[SCAN0] Ir4As4TeSe3 [R3, rhombohedral] (remark: doubtful: it includes the strain energy of another functional's geometry): enthalpy of mixing ΔH_mix from the P213 end members IrAsTe and IrAsSe = 23.34 meV/atom